DFT results

We ran DFT (r2SCAN) on PtCo<sub>4</sub>B<sub>3</sub> (1 0 1) in I4/mcm and found that its E<sub>surf</sub> is 1.83 J m-2.